- tetragonal Pd-Au compound Pd₄Au₅ (100) (I4/mmm), 4.3 Å film: hybrid DFT (HSE06) (remark: doubtful) density of states within about 0.2 eV of the Fermi energy 0.331 states/eV per atom
- Ca6Al2O (C2/m), N substituting for O, 1 in 4: DFT-PBEsol density of states within about 0.4 eV of the Fermi energy 0.771 states/eV per atom
- monoclinic titanium molybdenum sulfide (TiMo₂S₆) (Cm), substitutional vanadium on the Mo site (site 2 of 2), 1 in 6: MACE-MPA-0 (machine-learned potential) (remark: doubtful: it includes the strain energy of another functional's geometry) substitutional energy -0.03 eV
- Pb2SnS2Se (P1), P substituting for Se (next to 3 Pb and 3 Sn), 1 in 6: DFT-PBEsol calculated occupied-unoccupied gap 0.000 eV
- monoclinic CaBiS₂Br (C2/m): DFT-PBEsol average volume per atom 26.5 Å^3/atom
- HfZr3Se8 (R-3m), sheet, 1 layer: HSE06+D3 VBM depth below vacuum 6.17 eV
- Ca5AuSi2 (Fmmm): MS-B86bl density of states within about 0.4 eV of the Fermi energy 0.537 states/eV per atom
- trigonal cesium indium vanadium chloride (CsInVCl₆) (P312), (11-20) face, 9.8 Å film: DFT-PBEsol (remark: not the ground state; doubtful: the cells may differ in a second way, such as a distortion that only some of them made, so their differences needn't come from the stated change) calculated electronic band gap 0.00 eV
- Au-Cu-Zn compound Au₄Cu₅Zn, slab model of the (100) surface, about 13 Å thick (on the ordered crystal's own axes): r²SCAN-L work function φ 4.61 eV
- YScN2 (Pmm2), Si substituting for N (site 6 of 8), 1 in 16: hybrid DFT (HSE06) calculated occupied-unoccupied gap 0.000 eV
- orthorhombic Ti-Co-Al compound TiCoAl₄ (Amm2), neutral Ti vacancy (V_{Ti}), 36-atom cell: DFT (r2SCAN) density of states within about 0.4 eV of the Fermi energy 0.500 states/eV per atom
- Sr-Mg-Ag compound SrMgAg, slab model of the (100) surface, about 9 Å thick (on the ordered crystal's own axes): DFT-PBEsol unit-cell edge length a 4.527 angstrom, cell length b 8.052 angstrom, average nearest-neighbor distance ⟨dNN⟩ 2.958 angstrom, thickness d from the bottommost to the topmost atom 6.786 angstrom
- tetragonal NbW₂Ge₂Si₄ (110) (I4mm), 9.2 Å film: DFT (r2SCAN) work function φ 4.24 eV
- tetragonal yttrium scandium phosphide (Y₄ScP₅) (I4/m), neutral native Y interstitial (Yᵢ), 30-atom cell, from the pure elements: DFT (r2SCAN) defect formation energy 2.59 eV
- EuPt2 (Fd-3m), Co substituting for Pt, 1 in 16: DFT (r2SCAN) (remark: doubtful) substitutional energy 1.48 eV
- Ti2RhC (R-3m), (11-20) surface, 5.9 Å film: HSE12 calculated electronic band gap 0.00 eV
- silver hafnium chloride (Ag₂HfCl₆), neutral Cl vacancy (V_{Cl}) in a sheet, 36-atom cell: r²SCAN+D3(BJ) net spin magnetization integrated over the cell 1 μB, maximum spin magnetic moment on a single atom 0.147 μB
- Ta3B2 (P4/mbm), Ir substituting for Ta (6-fold site), 1 in 18: DFT (r2SCAN) substitutional energy 1.83 eV
- Au7In2Ga2 (C2/m): hybrid DFT (HSE06) density of states within about 0.4 eV of the Fermi energy 0.242 states/eV per atom
- Al4N3P (Pm), neutral N vacancy (site 2 of 3), 32-atom cell: AM05 (remark: doubtful: the moment doesn't fit the electron count, so bands are partly filled on this k-mesh) calculated occupied-unoccupied gap 0.000 eV
- rhombohedral indium aluminum antimonide (InAl₆Sb₇) (R3m): PET-OMAD-S+D3(BJ) (machine-learned potential) bulk modulus 54 GPa
- rhombohedral Pb₂CGe (R3m), substitutional N on the C site (N_{C}), 25% N: DFT (LDA) density of states within about 0.4 eV of the Fermi energy 0.259 states/eV per atom
- tetragonal Fe-Co-Ni compound FeCo₄Ni₄ (001) (I4/mmm), 6.9 Å film: rev-vdW-DF2 work function φ 4.98 eV
- orthorhombic magnesium copper vanadium oxide (MgCuVO₄) (Cmcm), substitutional Cl on the O site (Cl_{O}) (4-fold site), 1 in 16: DFT-PBEsol substitutional energy 2.91 eV
- Pb2SeTe (Pmn21), (110) surface, 12.6 Å film: MS2 E_vac − E_CBM 3.99 eV
- RbLiTe (P4/nmm), neutral H interstitial, 48-atom cell: MN15-L net spin magnetization integrated over the cell 1 μB
- Mg2SiO4 (P-3m1), Bi substituting for Si, 1 in 6: DFT (r2SCAN) unit-cell edge length a 5.970 angstrom, length of lattice vector c 4.907 angstrom, mean dopant-site bond length (CN = 4) 2.097 angstrom, volume change per atom 3.802 %
- monoclinic silver copper tin telluride (AgCuSnTe₃) (P2₁/m), neutral Cu vacancy (V_{Cu}), 24-atom cell: BEEF-vdW (remark: doubtful: the cells may differ in a second way, such as a distortion that only some of them made, so their differences needn't come from the stated change) density of states within about 0.4 eV of the Fermi energy 0.501 states/eV per atom
- tetragonal strontium palladium gold silicide (SrPdAuSi₂) (I-4m2): DFT (LDA) density of states within about 0.2 eV of the Fermi energy 0.453 states/eV per atom
- monoclinic Ag₄Hg₂Ge₂PS₇ (C2), middle pair: hybrid DFT (HSE06) (remark: doubtful: it includes the strain energy of another functional's geometry) defect–defect interaction energy (negative if attractive) -0.065 eV
- orthorhombic Sr₃SSe₂ (010) (Immm), 12.3 Å film: DFT (r2SCAN) E_vac − E_CBM 1.95 eV
- monoclinic lanthanum scandium indium oxide (La₂ScInO₆) (P2₁/c), (010) face, 11.3 Å film: MS1 (remark: doubtful: it includes the strain energy of another functional's geometry) surface energy 1.08 J/m2